Crystal	Space group	Case	Functional	Remark	Result
Ga3 Rh1 Sn2 Y3	-	slab cut parallel to the (10-10) plane, about 12 Å thick (on the ordered crystal's own axes)	DFT-PBEsol	-	unit-cell parameter a 4.279 Å; b 7.156 Å; mean nearest-neighbor separation 2.740 Å; separation of the outermost nuclei along the surface normal 10.68 Å
HfAs	R3m	Zr substituting for Hf (site 2 of 2), 1 in 14	DFT-r2SCAN	-	unit-cell parameter a 3.737 Å; length of lattice vector c 19.68 Å; ⟨d⟩ from the doped site to its 6 NNs 2.740 Å; relative variation of the volume per atom 0.265 %
manganese aluminum	Pm-3m	nickel replacing aluminum, 1 in 16	DFT-PBEsol	-	unit-cell parameter a 2.909 Å; ⟨d⟩ from the doped site to its 8 NNs 2.499 Å; relative variation of the volume per atom -0.425 %
Mg7 Y1 Zn5	C2	gallium replacing zinc (12-fold site), 1 in 10	DFT-r2SCAN	-	unit-cell parameter a 10.92 Å; b 9.645 Å; length of lattice vector c 5.379 Å; ⟨d⟩ from the doped site to its 12 NNs 2.961 Å; relative variation of the volume per atom 0.280 %
Cl10 K4 O1 Re2	Fmmm	tungsten replacing rhenium, 1 in 4	DFT-PBEsol	not the ground state	unit-cell parameter a 10.01 Å; b 9.856 Å; length of lattice vector c 17.57 Å; average distance from the dopant atom to the nearest neighboring atom 1.809 Å; relative variation of the volume per atom 0.432 %
elpasolite K2NaCrF6	-	cobalt replacing chromium, 1 in 4	DFT-r2SCAN	-	unit-cell parameter a 8.236 Å; ⟨d⟩ from the doped site to its 6 NNs 1.917 Å; relative variation of the volume per atom 0.054 %
Co1 Fe4 Ga2	R-3m	osmium replacing iron (next to 3 Co, 7 Fe and 4 Ga), 1 in 16	DFT-r2SCAN	-	unit-cell parameter a 4.109 Å; length of lattice vector c 17.58 Å; ⟨d⟩ from the doped site to its 14 NNs 2.704 Å; relative variation of the volume per atom 1.004 %
Al1 Ga1 N2	P3m1	tin replacing gallium, 1 in 9	DFT-r2SCAN	-	unit-cell parameter a 3.167 Å; length of lattice vector c 5.161 Å; ⟨d⟩ from the doped site to its 4 NNs 2.115 Å; relative variation of the volume per atom 2.721 %
Cr3 Mn3 Te8	R-3m	sulfur replacing tellurium (next to 3 Cr and 1 Mn), 1 in 16	DFT-r2SCAN	-	unit-cell parameter a 8.103 Å; length of lattice vector c 19.93 Å; ⟨d⟩ from the doped site to its 4 NNs 2.517 Å; relative variation of the volume per atom -2.399 %
Bi1 Co1 La3	R-3m	silicon replacing bismuth, 1 in 7	DFT-r2SCAN	-	unit-cell parameter a 7.495 Å; length of lattice vector c 9.190 Å; ⟨d⟩ from the doped site to its 12 NNs 3.638 Å; relative variation of the volume per atom -0.733 %
La2Ni3AuAs4	P-4m2	-	DFT-r2SCAN	-	unit-cell parameter a 4.335 Å; length of lattice vector c 9.629 Å
VW2Si6	I4/mmm	Nb substituting for V, 1 in 4	DFT-r2SCAN	-	unit-cell parameter a 3.194 Å; length of lattice vector c 23.48 Å; ⟨d⟩ from the doped site to its 10 NNs 2.627 Å; relative variation of the volume per atom 1.300 %
Hf1 N4 Ti5 V2	Pm	molybdenum replacing vanadium (site 1 of 2), 16.7% Mo	DFT-r2SCAN	-	unit-cell parameter a 6.873 Å; b 3.028 Å; length of lattice vector c 7.068 Å; ⟨d⟩ from the doped site to its 3 NNs 2.131 Å; relative variation of the volume per atom 0.504 %
Al2 Cu1 Ir1 Ru2	P4/mmm	indium replacing ruthenium, 1 in 8	DFT-r2SCAN	-	unit-cell parameter a 2.973 Å; length of lattice vector c 9.121 Å; ⟨d⟩ from the doped site to its 8 NNs 2.701 Å; relative variation of the volume per atom 2.344 %
Mg1 Pd6 Ta1	P4/mmm	-	DFT-r2SCAN	-	unit-cell parameter a 3.943 Å; length of lattice vector c 7.816 Å
SnGeO4	Cmmm	Al substituting for Sn, 12.5% Al	DFT-r2SCAN	-	unit-cell parameter a 6.397 Å; b 6.526 Å; length of lattice vector c 3.019 Å; ⟨d⟩ from the doped site to its 6 NNs 1.931 Å; relative variation of the volume per atom -1.568 %